First-principles data

Q: What does HSE06 on r2SCAN+rVV10 geometries give for anatase-type TiO2 with Ti-site co-doping by 1 Lu and 1 Ta per 16 formula units (min-energy config. found, stress = 0, SG Pm) (remark: not checked against measurements; 4f levels left out)?
A: The theoretical band gap is 3.69 eV.

Task: estimate the HISS result for a defect pair of an oxygen vacancy and a carbon dopant on an oxygen site (V_O–C_O) in beta-Ga2O3 [C2/m] (3-fold Ga-coordinated O site (mean distance 1.91 Å) and 4-fold Ga-coordinated O site (mean distance 2.01 Å), total magnetic moment 1 μB for q = +1 and 0 μB for q = 0, metastable configuration for q = 0) (remark: one charge is never the lowest (negative U); such values missed their lab check).
Answer: relaxation energy (charge +1, from the geometry of charge 0) 1.46 eV, Huang Rhys factor (charge +1, from the geometry of charge 0) 41, effective phonon energy (charge +1, along the +1/0 configuration coordinate) 31 meV, relaxation energy (charge 0, from the geometry of charge +1) 1.12 eV, Huang Rhys factor (charge 0, from the geometry of charge +1) 34 and effective phonon energy (charge 0, along the +1/0 configuration coordinate) 27 meV

Q: What does HSE06-D3(BJ)//r2SCAN+rVV10 give for the etch step (*Si)2(*SiH)SiF + HF(g) + H2O(g) → (*Si)2SiF2 + *SiH2 + H2O(g) (HF breaking the Si-Si dimer bond, with H2O as the proton's relay; doped with P; P in place of a subsurface Si, two bonds from the site) on Si(100)-2×1 with the dangling bond of every dimer atom saturated by one H (1.18 nm² supercell) (remark: not checked against measurements; a state is metallic, and so sensitive to the k-mesh; its electronic state is in doubt)?
A: The co-adsorption energy of both molecules before reaction (negative if bound) is -0.83 eV.

Task: estimate the HSE06-D3(BJ)//r2SCAN+rVV10 result for the ligand transfer F* + Hhfac → hfac* + HF, which hands hfac to a top Al atom (originally bonded to 5 F) on α-phase AlF3(11-20) (surface unit cell of 1.39 nm²) (remark: not checked against measurements).
Answer: adsorption energy before reaction (negative if bound) -1.59 eV, reaction energy (from the separated reactants to the separated products) -1.12 eV and reaction energy (from the separated reactants to the adsorbed products, before desorption) -0.57 eV

Task: estimate the PBE0-D3(BJ)//ωB97X-D3(BJ) result for the pre-reaction complex of the gas-phase ligand exchange TiH2Cl2 + BH3 → TiH3Cl + BH2Cl (multiplicity: singlet) (remark: not checked against measurements).
Answer: enthalpy at 298 K relative to the separated reactants -238.7 kJ/mol

Task: estimate the r2SCAN result for an O atom (neighbours Zn at 2.04 Å (which has 5 O), Zn at 2.07 Å (4 O), In at 2.08 Å (5 O), Zn at 2.15 Å (4 O); 2.41 Å from the defect) at an O vacancy (charge +2; the missing O was bonded to 1 In and 3 Zn; nearest metals Zn at 2.2 Å, Zn at 2.2 Å, Zn at 2.3 Å, In at 2.4 Å and Zn at 3.0 Å) in a-InGaZnO (In:Ga:Zn = 1:3:6) (remark: such values missed their lab check; a learned potential made the glass; includes a lasting rearrangement of the glass).
Answer: quadrupole coupling C_Q of ¹⁷O -2.33 MHz and field-gradient asymmetry η 0.47

Q: What does PBEsol on rescaled r2SCAN geometries give for one fluorine atom captured by a single vacancy in cubic V [Im-3m] (equilibrium vacancies, 1 bar F2, compound formation excluded) (remark: not checked against measurements; run without spin, though r2SCAN would give the crystal moments; beyond the dilute limit, so only a formal value)?
A: The log10 of the solubility in F atoms per host atom (100 °C) is 8.5, the log10 of the solubility in F atoms per host atom (400 °C) is 3.2 and the log10 of the solubility in F atoms per host atom (800 °C) is 0.7.

Task: estimate the ωB97M-V/SMD//B3LYP-D4 result for Hf–O bond cleavage in HfF3-OHf(OH)3 (a cluster model of HfO2) by H3PO4 in aqueous solution (3 additional explicit H₂O, etchant at 1 mol L⁻¹, path starting with binding of the new group at the metal center) (remark: this method missed its lab check; the metal has fewer neighbors than in many solids, so may react far more easily than its film; the metal may hold too few waters; ωB97M-V's barriers on metals are below measured ones; forms with a further bridge, which can be much lower, were left out).
Answer: Gibbs energy barrier at 25 °C (largest rise from the reactants or any minimum reached first) 53.2 kJ/mol and log10 of the Eyring rate per bond in s⁻¹ (25 °C, 1 mol/L of etchant) 3.5

Task: estimate the PBEsol on r2SCAN+rVV10 geometries result for an unsupported 6-cation-layer Hf0.5Zr0.5O2 (-111) slab cleaved from the monoclinic P21/c phase (Hf and Zr planes in alternation, bare slab, 1 Ba substituted for Hf and 1 O vacancy per 44 Å² cell, dopants at mid-thickness) (remark: not checked against measurements).
Answer: solution energy (taking up rock-salt BaO and giving off monoclinic HfO2) 1.746 eV per Ba and magnitude of the change on doping in the vacuum-level step 0.23 eV

Q: What does LDA give for antipolar Pbca-HfO2 with 6.25% of the host cations replaced by lanthanum and 6.25% by phosphorus (relaxed lattice parameters and positions (zero stress), one Hf28La2P2O64 SQS, no configurational averaging) (remark: not checked against measurements; the polar phase is strongly distorted)?
A: The energy relative to the polar Pca21 phase is 11.9 meV per formula unit.

Task: estimate the RPBE//rev-vdW-DF2 result for the Langmuir–Hinshelwood step MoCl4* + Al* → MoCl3* + AlCl* on the (321) surface of Mo precovered with 5.4 Al per nm² (1.11 nm² surface supercell) (remark: the clean surface was searched harder than the layer; only an estimate, as no saddle converged).
Answer: energy of the transition state less that on the clean surface, both relative to the gas 1.83 eV

Q: What does rev-vdW-DF2 with spin-orbit coupling give for a bilayer of GaSe-type GaInS2 (S-Ga-In-S from the bottom) on SnSe2 in AbC BaaB stacking (bottom-up stacking notation, uppercase anions, strained into a commensurate 1×1 cell) (remark: not checked against measurements)?
A: The valence band maximum relative to the vacuum above (at Γ) is -6.247 eV, the share of the valence band maximum on layer 1 from the bottom is 100 %, the share of the valence band maximum on layer 2 from the bottom is 0.00 %, the conduction band minimum relative to the vacuum above (at M) is -5.710 eV, the share of the conduction band minimum on layer 1 from the bottom is 98 % and the share of the conduction band minimum on layer 2 from the bottom is 2 %.